Computed values

SiO₂ (amorphous, Si-CH₃ coverage 4.1 nm⁻²), C atom (in CH3; bonded to 3 H, and to Si of the surface) of reacted InMe3 (split into C2H6In (on O) and CH3 (on Si)), θ = 0.69 nm⁻² by r2SCAN+rVV10 (remark: one small patch, and a learned potential made the glass; other products may be lower) -> d(C–H) 1.09 angstrom, adsorbate–surface C–Si bond length 1.84 angstrom, Δz above the uppermost heavy atom of the adsorbate-free surface 0.2 angstrom